Calculated properties

Formula & Space group & Functional & Result \\
\hline
Y2AgAl & P4/mmm & r²SCAN & magnitude of the Al quadrupole coupling constant 2.63 MHz; highest-frequency Al NQR line 0.789 MHz \\
InZnRh$_{2}$ & P4/mmm & r²SCAN & Bader volume averaged over Rh sites 17.1 Å³; Bader volume averaged over Zn sites 11.0 Å³; Bader volume averaged over In sites 14.2 Å³ \\